Computed values

| crystal | case | theory | remark | result |
|---|---|---|---|---|
| interstitial hydrogen at the coincidence interface joining Si-terminated CoSi₂(111) and N-terminated WC-type TaN(0001) | most stable interstitial site, one solute atom per 0.86 nm², matched at 7:12 surface cells, rotated by 10.9°, TaN strained by -2.2% and -2.2% | r2SCAN | not checked against measurements; an idealized interface, with no sites tried inside the TaN; a lower structure may exist; the clean interface may be only metastable | segregation energy from an interstitial site in bulk CoSi2 (negative if bound) -0.91 eV |
| interstitial H at the Σ9 (221)[1-10] symmetric tilt grain boundary in fluorite CoSi2 | one solute atom per 1.27 nm² | PBEsol | not checked against measurements | segregation energy from an interstitial site in bulk CoSi2 (negative if bound) (most stable site) -0.67 eV |